DFT results

With LDA, we obtain for VO2(B) (space group C2/m) a total magnetic moment per atom of 0.33 μB/atom.

With PBE, we obtain for Mn4Ru2Co9Si5 (space group R-3m) a total magnetic moment per atom of 1.09 μB/atom.